Relaxed structures from a DFT study of interstitial N at the 1/2⟨110⟩ 60° dislocation in Pt (Fm-3m)

They can include metastable forms and reference structures, such as a clean host or a free molecule. Learned potentials proposed many of the starting structures, and made any amorphous part.

The defect in the dipole's cell (NPt630), relaxed in PBEsol with the first 423 atoms held:
631
Lattice="42.2779 0 -0.6929 1.1936 27.1104 0.6847 0 0 8.3149" pbc="T T T"
Pt 40.86 10.074 -0.264
Pt 42.398 12.442 -0.335
Pt 39.259 14.587 -0.259
Pt 14.929 1.365 -0.198
Pt 28.166 5.28 -0.194
Pt 23.306 5.441 -0.23
Pt 25.012 7.633 -0.173
Pt 39.349 7.726 -0.17
Pt 36.134 9.88 -0.16
Pt 37.696 12.225 -0.211
Pt 41.211 3.319 -0.053
Pt 33.006 5.25 -0.098
Pt 37.839 5.403 -0.083
Pt 29.799 7.508 -0.136
Pt 34.577 7.553 -0.115
Pt 31.403 9.778 -0.118
Pt 34.724 0.798 -0.013
Pt 39.685 1.034 0.012
Pt 36.293 3.096 -0.031
Pt 6.497 8.136 0.16
Pt 3.283 10.302 0.276
Pt 1.832 7.935 0.397
Pt 3.902 3.552 0.641
Pt 0.425 5.613 0.55
Pt 2.385 1.282 0.67
Pt 5.384 5.79 0.67
Pt 7.409 1.505 0.841
Pt 37.831 23.591 0.782
Pt 42.799 23.824 0.782
Pt 39.347 25.862 0.753
Pt 41.306 21.53 0.872
Pt 39.896 19.208 1.022
Pt 17.409 1.259 1.143
Pt 40.049 12.33 1.115
Pt 41.607 14.702 1.062
Pt 38.444 16.842 1.143
Pt 12.444 1.446 1.191
Pt 19.124 3.394 1.151
Pt 9.064 3.68 1.159
Pt 30.59 5.237 1.244
Pt 25.738 5.352 1.16
Pt 20.866 5.542 1.173
Pt 15.929 5.752 1.247
Pt 27.405 7.556 1.227
Pt 22.625 7.728 1.214
Pt 41.734 7.829 1.162
Pt 38.498 9.97 1.181
Pt 35.341 12.139 1.224
Pt 36.91 14.479 1.191
Pt 33.849 3.011 1.324
Pt 14.135 3.605 1.255
Pt 35.419 5.313 1.308
Pt 40.266 5.507 1.277
Pt 10.762 5.854 1.346
Pt 32.19 7.507 1.269
Pt 36.963 7.631 1.253
Pt 17.899 7.949 1.26
Pt 13.284 8.148 1.343
Pt 29.034 9.793 1.27
Pt 33.769 9.811 1.255
Pt 24.306 9.941 1.27
Pt 19.616 10.17 1.302
Pt 37.2 0.908 1.405
Pt 42.171 1.156 1.377
Pt 38.747 3.204 1.353
Pt 8.763 8.133 1.436
Pt 14.958 10.408 1.369
Pt 16.558 12.638 1.411
Pt 2.049 26.11 1.411
Pt 7.009 26.345 1.436
Pt 10.299 10.499 1.458
Pt 11.866 12.784 1.473
Pt 13.451 15.044 1.499
Pt 8.742 15.061 1.545
Pt 15.062 17.283 1.539
Pt 10.327 17.362 1.539
Pt 7.154 19.589 1.536
Pt 3.893 21.74 1.505
Pt 8.726 21.892 1.52
Pt 5.439 24.047 1.453
Pt 5.625 10.413 1.583
Pt 7.17 12.741 1.56
Pt 4.032 14.919 1.631
Pt 5.595 17.263 1.58
Pt 2.381 19.417 1.591
Pt 11.931 19.631 1.558
Pt 13.566 21.857 1.617
Pt 10.327 24.161 1.561
Pt 4.186 8.041 1.68
Pt 0.937 10.184 1.742
Pt 2.468 12.557 1.679
Pt 0.869 17.07 1.684
Pt 15.229 24.049 1.711
Pt 11.971 26.372 1.709
Pt 16.908 26.219 1.792
Pt 2.878 5.714 1.933
Pt 1.406 3.435 2.005
Pt 4.893 1.414 2.082
Pt 36.84 25.73 2.113
Pt 41.839 25.987 2.124
Pt 6.46 3.672 2.175
Pt 40.326 23.708 2.189
Pt 42.273 19.314 2.337
Pt 38.853 21.428 2.261
Pt 42.398 12.442 2.437
Pt 40.791 16.959 2.449
Pt 9.943 1.492 2.474
Pt 23.306 5.441 2.541
Pt 40.859 10.074 2.507
Pt 39.259 14.587 2.513
Pt 14.929 1.365 2.573
Pt 16.637 3.508 2.587
Pt 28.166 5.28 2.577
Pt 18.411 5.65 2.59
Pt 8.079 5.824 2.644
Pt 29.799 7.508 2.636
Pt 25.012 7.633 2.599
Pt 39.349 7.726 2.602
Pt 20.252 7.835 2.617
Pt 36.134 9.88 2.612
Pt 37.696 12.225 2.561
Pt 36.293 3.096 2.741
Pt 41.211 3.319 2.719
Pt 11.615 3.668 2.662
Pt 33.006 5.25 2.674
Pt 37.839 5.403 2.688
Pt 13.394 5.828 2.683
Pt 34.577 7.553 2.657
Pt 15.576 8.061 2.684
Pt 31.403 9.778 2.654
Pt 21.955 10.049 2.667
Pt 17.285 10.295 2.717
Pt 34.724 0.798 2.759
Pt 39.685 1.034 2.783
Pt 11.017 8.177 2.773
Pt 12.629 10.482 2.798
Pt 18.898 12.518 2.77
Pt 14.214 12.732 2.826
Pt 2.986 23.939 2.84
Pt 4.534 26.236 2.789
Pt 6.497 8.136 2.932
Pt 7.97 10.47 2.898
Pt 9.519 12.784 2.899
Pt 15.803 14.967 2.87
Pt 11.096 15.078 2.904
Pt 7.96 17.331 2.938
Pt 12.695 17.344 2.923
Pt 4.767 19.512 2.939
Pt 9.541 19.634 2.925
Pt 1.466 21.637 2.916
Pt 6.312 21.83 2.886
Pt 11.142 21.902 2.95
Pt 7.883 24.131 2.87
Pt 9.486 26.403 2.935
Pt 3.283 10.302 3.048
Pt 4.817 12.664 3.001
Pt 6.387 15.004 2.968
Pt 3.231 17.173 3.01
Pt 14.325 19.58 2.967
Pt 12.779 24.121 3.044
Pt 1.679 14.814 3.077
Pt 1.832 7.935 3.169
Pt 14.443 26.308 3.173
Pt 0.425 5.613 3.322
Pt 2.385 1.282 3.441
Pt 3.902 3.552 3.412
Pt 5.385 5.79 3.442
Pt 39.347 25.862 3.524
Pt 7.409 1.505 3.613
Pt 41.306 21.53 3.643
Pt 37.831 23.591 3.554
Pt 42.799 23.824 3.553
Pt 41.607 14.702 3.833
Pt 39.896 19.208 3.794
Pt 17.409 1.259 3.915
Pt 19.124 3.394 3.923
Pt 9.064 3.68 3.931
Pt 25.738 5.352 3.931
Pt 20.866 5.543 3.944
Pt 41.734 7.829 3.933
Pt 40.049 12.33 3.886
Pt 38.444 16.842 3.915
Pt 12.444 1.446 3.963
Pt 14.135 3.605 4.027
Pt 30.59 5.237 4.016
Pt 40.266 5.507 4.048
Pt 15.929 5.752 4.018
Pt 32.19 7.507 4.04
Pt 27.405 7.556 3.998
Pt 36.963 7.631 4.025
Pt 22.625 7.728 3.986
Pt 17.9 7.949 4.032
Pt 29.034 9.793 4.042
Pt 33.769 9.811 4.026
Pt 24.306 9.941 4.042
Pt 38.498 9.97 3.953
Pt 35.341 12.139 3.996
Pt 36.91 14.479 3.962
Pt 42.171 1.156 4.149
Pt 33.849 3.011 4.096
Pt 38.747 3.204 4.125
Pt 35.419 5.313 4.079
Pt 10.763 5.854 4.118
Pt 13.284 8.148 4.114
Pt 19.616 10.17 4.074
Pt 14.958 10.408 4.14
Pt 37.2 0.908 4.177
Pt 8.763 8.133 4.208
Pt 10.299 10.499 4.23
Pt 16.558 12.638 4.183
Pt 11.866 12.784 4.245
Pt 5.439 24.047 4.225
Pt 2.049 26.11 4.182
Pt 7.009 26.345 4.208
Pt 7.17 12.741 4.331
Pt 13.451 15.044 4.271
Pt 8.742 15.061 4.316
Pt 15.062 17.283 4.311
Pt 10.327 17.362 4.311
Pt 7.153 19.589 4.308
Pt 11.931 19.631 4.33
Pt 3.893 21.74 4.277
Pt 8.726 21.892 4.292
Pt 10.327 24.161 4.332
Pt 5.625 10.413 4.355
Pt 2.468 12.557 4.45
Pt 4.032 14.919 4.403
Pt 5.595 17.263 4.352
Pt 2.381 19.417 4.362
Pt 13.566 21.857 4.389
Pt 4.186 8.041 4.452
Pt 0.937 10.184 4.514
Pt 0.869 17.07 4.456
Pt 15.229 24.049 4.482
Pt 11.971 26.372 4.48
Pt 16.908 26.219 4.564
Pt 2.878 5.714 4.705
Pt 1.406 3.435 4.777
Pt 4.894 1.414 4.854
Pt 6.46 3.672 4.947
Pt 36.84 25.729 4.884
Pt 41.839 25.987 4.895
Pt 38.853 21.428 5.033
Pt 40.325 23.708 4.96
Pt 42.273 19.314 5.109
Pt 9.943 1.492 5.246
Pt 42.398 12.442 5.208
Pt 40.791 16.959 5.22
Pt 14.929 1.365 5.345
Pt 28.166 5.28 5.349
Pt 23.306 5.441 5.313
Pt 40.859 10.074 5.279
Pt 37.696 12.225 5.332
Pt 39.259 14.587 5.284
Pt 16.638 3.508 5.359
Pt 11.615 3.668 5.433
Pt 33.006 5.25 5.445
Pt 18.412 5.65 5.362
Pt 8.079 5.824 5.416
Pt 29.799 7.508 5.408
Pt 25.012 7.633 5.37
Pt 34.577 7.553 5.428
Pt 39.349 7.726 5.373
Pt 20.252 7.835 5.389
Pt 31.403 9.778 5.425
Pt 36.134 9.88 5.384
Pt 21.955 10.049 5.439
Pt 34.724 0.798 5.53
Pt 36.293 3.096 5.513
Pt 41.211 3.319 5.491
Pt 37.839 5.403 5.46
Pt 13.394 5.828 5.455
Pt 15.576 8.061 5.456
Pt 11.017 8.177 5.545
Pt 17.285 10.295 5.489
Pt 18.898 12.518 5.542
Pt 39.685 1.034 5.555
Pt 12.629 10.482 5.569
Pt 14.214 12.732 5.597
Pt 15.803 14.967 5.641
Pt 2.986 23.939 5.612
Pt 7.883 24.131 5.642
Pt 4.534 26.236 5.56
Pt 6.497 8.136 5.703
Pt 7.97 10.47 5.67
Pt 9.519 12.784 5.67
Pt 6.387 15.004 5.739
Pt 11.096 15.078 5.675
Pt 7.96 17.331 5.71
Pt 12.695 17.344 5.695
Pt 4.767 19.512 5.711
Pt 9.541 19.634 5.697
Pt 14.325 19.58 5.739
Pt 1.465 21.637 5.688
Pt 6.312 21.83 5.658
Pt 11.142 21.902 5.722
Pt 9.486 26.403 5.706
Pt 3.283 10.302 5.819
Pt 4.817 12.664 5.772
Pt 1.679 14.814 5.848
Pt 3.231 17.173 5.782
Pt 12.779 24.121 5.815
Pt 1.832 7.935 5.94
Pt 14.443 26.308 5.944
Pt 0.425 5.613 6.093
Pt 2.385 1.282 6.213
Pt 3.902 3.552 6.184
Pt 5.385 5.79 6.213
Pt 37.831 23.591 6.326
Pt 42.799 23.824 6.325
Pt 39.347 25.862 6.296
Pt 7.409 1.505 6.384
Pt 41.306 21.53 6.415
Pt 41.607 14.702 6.605
Pt 39.896 19.208 6.565
Pt 17.409 1.259 6.687
Pt 12.444 1.446 6.735
Pt 19.124 3.394 6.695
Pt 9.064 3.68 6.702
Pt 25.738 5.352 6.703
Pt 20.866 5.543 6.716
Pt 41.734 7.829 6.705
Pt 38.498 9.97 6.725
Pt 40.049 12.33 6.658
Pt 36.91 14.479 6.734
Pt 38.444 16.842 6.686
Pt 14.135 3.605 6.798
Pt 30.59 5.237 6.788
Pt 40.266 5.507 6.82
Pt 15.929 5.752 6.79
Pt 32.19 7.507 6.812
Pt 27.405 7.556 6.77
Pt 36.963 7.631 6.797
Pt 22.625 7.728 6.758
Pt 17.9 7.949 6.803
Pt 29.034 9.793 6.814
Pt 33.769 9.811 6.798
Pt 24.306 9.941 6.814
Pt 19.616 10.17 6.846
Pt 35.341 12.139 6.768
Pt 37.2 0.908 6.948
Pt 42.171 1.156 6.921
Pt 33.849 3.011 6.867
Pt 38.747 3.204 6.897
Pt 35.419 5.313 6.851
Pt 10.762 5.854 6.889
Pt 13.284 8.148 6.886
Pt 14.958 10.408 6.912
Pt 8.763 8.133 6.98
Pt 10.299 10.499 7.002
Pt 16.558 12.638 6.954
Pt 11.866 12.784 7.017
Pt 13.451 15.044 7.042
Pt 3.893 21.74 7.048
Pt 5.439 24.047 6.996
Pt 2.049 26.11 6.954
Pt 7.009 26.345 6.979
Pt 5.625 10.413 7.126
Pt 7.17 12.741 7.103
Pt 8.742 15.061 7.088
Pt 5.595 17.263 7.123
Pt 15.062 17.283 7.083
Pt 10.327 17.362 7.083
Pt 2.381 19.417 7.134
Pt 7.153 19.589 7.08
Pt 11.931 19.631 7.101
Pt 8.726 21.892 7.063
Pt 10.327 24.161 7.104
Pt 4.186 8.041 7.224
Pt 2.468 12.557 7.222
Pt 4.032 14.919 7.174
Pt 0.869 17.07 7.227
Pt 13.566 21.857 7.16
Pt 0.937 10.184 7.286
Pt 15.229 24.049 7.254
Pt 16.908 26.219 7.336
Pt 11.971 26.372 7.252
Pt 1.406 3.435 7.549
Pt 2.878 5.714 7.477
Pt 4.893 1.414 7.625
Pt 6.46 3.672 7.718
Pt 40.325 23.708 7.732
Pt 36.84 25.729 7.656
Pt 41.839 25.987 7.667
Pt 38.853 21.428 7.804
Pt 42.273 19.314 7.88
Pt 9.943 1.492 8.018
Pt 40.791 16.959 7.992
Pt 16.637 3.508 8.131
Pt 18.411 5.65 8.134
Pt 11.615 3.668 8.205
Pt 8.079 5.824 8.187
Pt 13.393 5.828 8.227
Pt 20.252 7.835 8.16
Pt 15.576 8.061 8.227
Pt 21.955 10.049 8.211
Pt 11.017 8.177 8.317
Pt 17.285 10.295 8.261
Pt 12.629 10.482 8.341
Pt 18.898 12.518 8.314
Pt 4.533 26.236 8.332
Pt 7.97 10.47 8.442
Pt 14.214 12.732 8.369
Pt 9.519 12.784 8.442
Pt 15.803 14.967 8.413
Pt 11.096 15.078 8.447
Pt 6.312 21.83 8.429
Pt 2.986 23.939 8.384
Pt 7.883 24.131 8.414
Pt 4.817 12.664 8.544
Pt 6.387 15.004 8.511
Pt 7.96 17.331 8.482
Pt 12.695 17.344 8.467
Pt 4.767 19.512 8.483
Pt 9.541 19.634 8.468
Pt 14.325 19.58 8.511
Pt 1.465 21.637 8.46
Pt 11.142 21.902 8.493
Pt 9.485 26.403 8.478
Pt 1.679 14.814 8.62
Pt 3.231 17.173 8.554
Pt 12.779 24.121 8.587
Pt 14.443 26.308 8.716
Pt 24.835 0.915 -0.36
Pt 29.766 0.771 -0.28
Pt 19.883 1.148 -0.29
Pt 26.509 3.084 -0.283
Pt 31.405 2.984 -0.136
Pt 26.666 9.846 -0.118
Pt 28.278 12.08 -0.079
Pt 32.988 12.079 -0.125
Pt 29.869 14.336 -0.06
Pt 34.56 14.401 -0.142
Pt 23.573 12.268 -0.047
Pt 25.162 14.479 0.004
Pt 31.435 16.638 -0.044
Pt 32.966 19.006 -0.027
Pt 20.492 14.737 0.057
Pt 26.777 16.662 0.051
Pt 22.115 16.959 0.11
Pt 28.462 18.917 0.087
Pt 31.125 21.293 0.085
Pt 23.822 19.188 0.157
Pt 19.097 19.4 0.202
Pt 20.841 21.591 0.249
Pt 27.63 23.523 0.188
Pt 29.308 25.685 0.24
Pt 25.745 21.478 0.334
Pt 32.714 23.489 0.283
Pt 22.591 23.754 0.277
Pt 24.315 25.902 0.297
Pt 19.37 26.115 0.376
Pt 34.334 25.653 0.586
Pt 36.354 21.349 0.752
Pt 27.294 0.818 1.029
Pt 22.354 1.04 1.054
Pt 24.059 3.176 1.097
Pt 28.954 3.015 1.154
Pt 32.244 0.744 1.264
Pt 30.635 12.056 1.288
Pt 25.921 12.156 1.322
Pt 32.214 14.355 1.287
Pt 33.763 16.671 1.288
Pt 35.233 19.003 1.251
Pt 21.235 12.393 1.36
Pt 27.515 14.372 1.362
Pt 22.83 14.617 1.419
Pt 29.11 16.618 1.388
Pt 30.711 18.971 1.413
Pt 18.15 14.86 1.465
Pt 24.446 16.842 1.466
Pt 19.774 17.079 1.52
Pt 26.146 19.07 1.507
Pt 28.371 21.293 1.534
Pt 30.126 23.457 1.541
Pt 21.465 19.295 1.571
Pt 16.713 19.497 1.592
Pt 33.681 21.319 1.564
Pt 23.265 21.496 1.618
Pt 18.405 21.69 1.647
Pt 26.8 25.766 1.637
Pt 25.04 23.687 1.659
Pt 20.119 23.857 1.694
Pt 31.785 25.651 1.734
Pt 21.831 26.008 1.721
Pt 35.279 23.478 2.018
Pt 24.83 0.912 2.413
Pt 29.754 0.761 2.492
Pt 19.881 1.147 2.483
Pt 26.508 3.082 2.488
Pt 21.595 3.286 2.502
Pt 37.544 19.101 2.505
Pt 31.403 2.98 2.635
Pt 32.989 12.08 2.646
Pt 34.56 14.401 2.63
Pt 36.105 16.73 2.605
Pt 26.666 9.846 2.654
Pt 28.278 12.08 2.692
Pt 23.575 12.273 2.725
Pt 29.869 14.34 2.712
Pt 31.437 16.64 2.724
Pt 32.965 19.007 2.746
Pt 25.168 14.492 2.776
Pt 20.492 14.74 2.829
Pt 26.775 16.706 2.808
Pt 28.441 18.958 2.841
Pt 31.018 21.288 2.849
Pt 22.115 16.965 2.883
Pt 17.423 17.189 2.92
Pt 23.82 19.192 2.928
Pt 19.093 19.399 2.974
Pt 25.742 21.405 2.975
Pt 20.819 21.589 3.018
Pt 15.986 21.781 3.034
Pt 27.576 23.509 2.958
Pt 29.276 25.67 3.014
Pt 32.673 23.468 3.051
Pt 22.56 23.756 3.053
Pt 17.671 23.958 3.102
Pt 24.289 25.919 3.072
Pt 19.367 26.114 3.148
Pt 34.318 25.642 3.354
Pt 36.353 21.35 3.522
Pt 27.291 0.815 3.803
Pt 22.353 1.04 3.833
Pt 28.952 3.014 3.925
Pt 24.059 3.176 3.867
Pt 32.243 0.74 4.032
Pt 35.234 19.004 4.022
Pt 30.636 12.057 4.058
Pt 25.921 12.158 4.093
Pt 21.235 12.392 4.131
Pt 27.515 14.377 4.128
Pt 32.214 14.355 4.06
Pt 29.111 16.621 4.146
Pt 33.762 16.672 4.059
Pt 22.829 14.617 4.189
Pt 18.15 14.86 4.237
Pt 24.446 16.841 4.236
Pt 30.71 18.966 4.18
Pt 19.773 17.078 4.293
Pt 26.15 19.064 4.263
Pt 21.461 19.293 4.341
Pt 28.338 21.281 4.286
Pt 33.681 21.32 4.327
Pt 30.109 23.448 4.315
Pt 16.713 19.497 4.364
Pt 23.252 21.492 4.373
Pt 18.406 21.689 4.424
Pt 25.033 23.686 4.384
Pt 26.798 25.759 4.41
Pt 20.119 23.856 4.47
Pt 31.781 25.643 4.501
Pt 21.83 26.007 4.5
Pt 35.286 23.478 4.785
Pt 24.834 0.913 5.185
Pt 29.762 0.766 5.262
Pt 19.883 1.148 5.255
Pt 26.509 3.084 5.26
Pt 21.595 3.287 5.274
Pt 37.545 19.099 5.276
Pt 31.404 2.982 5.405
Pt 26.666 9.847 5.425
Pt 32.989 12.08 5.418
Pt 34.56 14.401 5.401
Pt 36.105 16.729 5.377
Pt 28.278 12.081 5.463
Pt 23.573 12.27 5.496
Pt 29.869 14.338 5.483
Pt 25.164 14.484 5.548
Pt 31.435 16.638 5.495
Pt 32.965 19.005 5.516
Pt 20.492 14.736 5.601
Pt 26.779 16.673 5.564
Pt 28.46 18.921 5.594
Pt 31.09 21.29 5.61
Pt 25.698 21.451 5.623
Pt 22.115 16.957 5.656
Pt 17.422 17.189 5.692
Pt 23.813 19.185 5.7
Pt 19.096 19.399 5.747
Pt 27.616 23.502 5.731
Pt 20.838 21.59 5.791
Pt 15.988 21.782 5.806
Pt 32.714 23.481 5.821
Pt 22.588 23.752 5.831
Pt 29.298 25.678 5.787
Pt 24.313 25.901 5.844
Pt 17.674 23.959 5.874
Pt 19.37 26.115 5.921
Pt 34.339 25.652 6.124
Pt 36.358 21.349 6.293
Pt 27.298 0.821 6.573
Pt 22.36 1.036 6.6
Pt 24.06 3.177 6.639
Pt 28.955 3.018 6.696
Pt 32.257 0.755 6.806
Pt 30.636 12.055 6.83
Pt 32.214 14.354 6.831
Pt 33.761 16.671 6.831
Pt 35.235 19 6.792
Pt 25.922 12.154 6.865
Pt 21.232 12.384 6.903
Pt 27.517 14.371 6.901
Pt 29.108 16.619 6.925
Pt 22.825 14.606 6.962
Pt 18.15 14.86 7.008
Pt 24.449 16.832 7.008
Pt 26.17 18.952 7.038
Pt 30.71 18.954 6.954
Pt 19.775 17.079 7.064
Pt 21.471 19.297 7.116
Pt 16.714 19.498 7.136
N 26.727 20.83 7.12
Pt 28.638 21.279 7.074
Pt 33.71 21.321 7.101
Pt 30.205 23.497 7.087
Pt 23.288 21.491 7.159
Pt 18.415 21.69 7.193
Pt 25.081 23.658 7.176
Pt 20.129 23.857 7.239
Pt 26.819 25.757 7.179
Pt 31.824 25.674 7.275
Pt 21.84 26.008 7.268
Pt 35.296 23.483 7.56
Pt 21.596 3.288 8.045
Pt 37.545 19.1 8.048
Pt 36.105 16.728 8.148
Pt 17.423 17.189 8.463
Pt 15.988 21.782 8.576
Pt 17.674 23.959 8.644
